Compound & Symmetry & Case & Method & Remark & Work function [eV] \\
\hline
eta-Mn$_3$N$_2$ (110) surface & - & film thickness 7.9 Å & DFT-HSE06 & not the ground state & 3.4 \\
TiNb$_2$Mo$_6$ (010) surface & P$\bar{1}$, triclinic & film thickness 13.3 Å & DFT (LDA) & - & 4.3 \\
Co4Zn & I4/m & (110) surface, 3.9 Å film & r²SCAN+SOC & - & 4.6 \\
Au$_3$Ag$_2$In (001) surface & P2/m, monoclinic & film thickness 6.4 Å & DFT-PBEsol & doubtful: the k-mesh, or the interpolation on it, may be too coarse & 4.6 \\
ScPt$_2$Zn (11$\bar{2}$0) surface & P6$_3$/mmc, hexagonal & film thickness 10.6 Å & MS-B86bl & - & 4.3 \\
VNi (110) surface & P4/mmm, tetragonal & film thickness 8.8 Å & DFT-r2SCAN & - & 4.3 \\
Zr$_3$Pt$_3$ZnAl$_2$ & - & (010)-oriented film, ~12 Å thick ({10-10} of the parent hexagonal lattice), outermost Pt replaced by Ni & DFT-PBEsol & - & 3.9 \\
WRh$_2$Cu (100) surface & I4/mmm, tetragonal & film thickness 3.9 Å & DFT-r2SCAN & - & 5.0 \\